First-principles data

HISS gives Sc₂Mn₃ZnCd₃ [#8] (remark: doubtful: it includes the strain energy of another functional's geometry) a mixing energy relative to Sc₂Mn₃Zn₄ and Sc₂Mn₃Cd₄ in the Fmmm structure of 645.1 meV per atom.